Calculations on Ba6RhP2Br3 (C2/m, no. 12) with r2SCAN+rVV10 yield an electron mass (at 3° from a) of 1.4 m_e, an electron mass (at 3° from the normal to the ab plane) of 2.1 m_e and an electron mass (along b) of 2.1 m_e. Calculations on ordered TiFeCoGa0.5Al0.5 (P-4m2, no. 115) with DFT-r2SCAN yield a shear modulus of 144 GPa, a Young's modulus of 351 GPa, a Poisson ratio of 0.22, a density of 7.34 g/cm³, a hydrostatic bulk modulus of 210 GPa and a universal anisotropy index of 0.01. Calculations on V3PtN (Pmmm) with DFT-r2SCAN yield a volume of 12.1 Å³ per atom. Calculations on HfTa2Se6 (C2/m, no. 12) with r2SCAN+rVV10 yield a states at Fermi level with spin-orbit coupling of 0.52 per eV per atom. With DFT-r2SCAN, we obtain for Co2Ni4Zn (C2/m, no. 12) a magnetic moment of 0.83 μB per atom. With DFT-r2SCAN, we obtain for InGeNbO6 (P42nm, no. 102) an electron density of states mass of 1.1 m_e, an effective density of conduction states at 300 K of 2.7e+19 per cm³, a distance to the next conduction band of 0.89 eV, a hole mass of 1.8 m_e, a hole density of states mass of 1.8 m_e and an effective density of valence states at 300 K of 6e+19 per cm³. With r2SCAN+U+rVV10, we obtain for CoAl2Br8 (C2/m, no. 12) a mean Bader basin volume (Co) of 11.7 Å³, a mean Bader basin volume (Al) of 5.3 Å³ and a mean Bader basin volume (Br) of 38.0 Å³. With DFT-r2SCAN, we obtain for La2CdIrO6 (P21/c, no. 14) a field gradient Vzz (La) of -10.9 ×10²¹ V/m², a field gradient's asymmetry (La) of 0.19, a quadrupole coupling size (La) of 54.1 MHz, a highest NQR line (La) of 11.5 MHz, a field gradient Vzz (Cd) of 4.58 ×10²¹ V/m² and a field gradient's asymmetry (Cd) of 0.72.